DFT results

Ti4SiCN2 (Pmm2), on the lattice of Mo4SiCN2 | HSE06 hybrid DFT | computed VBM–CBM gap 0.0 eV
Sc2AlN3 (C2/m) | r2SCAN meta-GGA | formation energy per atom -1.8 eV/atom
SrZnSn (P63/mmc) | GGA-PBEsol | electronic density of states near the Fermi level (within about 0.2 eV) 0.254 states/eV per atom | Hill shear modulus 31.30 GPa | Young's modulus E in the Hill approximation 75.40 GPa | c11 109.9 GPa | c12 27.58 GPa | c13 24.92 GPa
CuNbTaW (P4mm, No. 99) | LDA+SOC | electronic density of states near the Fermi level (within about 0.2 eV) 0.860 states/eV per atom | Fermi velocity averaged over the Fermi surface 3.146 10⁵ m/s
Li2ZrCl6 (lithium zirconium chloride) (R-3, No. 148) | r2SCAN+D3(BJ) (remark: doubtful) | electron effective mass m* 3.25 m_e
BaGeSrZn (Amm2, No. 38) | HSE12s | lowest zone-centre optic mode frequency (negative when imaginary) 75.58 cm^-1
ZrIrBi (F-43m) | r2SCAN meta-GGA | electron effective mass m* 0.08 m_e
GaMgZn (I4mm, No. 107) | r2SCAN meta-GGA | bulk resistivity × MFP, basal plane 7.026 10⁻¹⁶ Ω m² | ρλ figure of merit for c-axis transport 9.032 10⁻¹⁶ Ω m²
HfPtS5TeZr (Cm, No. 8) | OFR2 (remark: doubtful: it includes the strain energy of another functional's geometry) | ΔE_mix vs. Cm HfZrPtS6 and Cm HfZrPtTe6 12.52 meV atom⁻¹
CdSe (I4/m) | r2SCAN meta-GGA (remark: without LO-TO splitting) | top zone-centre optical mode 220 cm^-1
lutetium hafnate pyrochlore | GGA-PBEsol (remark: without LO-TO splitting) | top zone-centre optical mode 795 cm^-1
Cu2MgS4Sb (I-42m, No. 121) | PET-OMat-S (machine-learned potential) | formation energy per atom -0.5 eV/atom